- Ba2InTaO6 in Fm-3m: r2SCAN+U ΔSCF, scaled to measurement estimated energy of the first 4f–5d absorption band of Eu²⁺ 3.32 eV
- matlockite-type BaBrF in P4/nmm: r2SCAN+U ΔSCF, scaled to measurement estimated energy of the first 4f–5d absorption band of Eu²⁺ 3.48 eV